Calculated properties

Crystal; Case; Theory; Remark; Binding energy, positive = bound, referenced to 2 separate F interstitial atoms 5.0 Å into the amorphous InGaZnO4, at EF = EC(a-InGaZnO4) [eV]
complex of one oxygen vacancy and 2 fluorine atoms near the a-HfO2/a-InGaZnO4 interface; 2.0 Å from interface 2 on the amorphous InGaZnO4 side; r2SCAN; "one site in one model; a nearby site is lower; a lower state of another sort isn't counted; a lower structure may be missing; not checked against measurements"; 1.56